DFT results

At the GGA-PBEsol level, ThSiS4 (1 1 0) (#14) shows a surface energy of 0.35 J/m^2.

According to r²SCAN, the (301) surface of MgMo2Si2 (P4/mbm) has a surface energy of 2.31 J/m^2.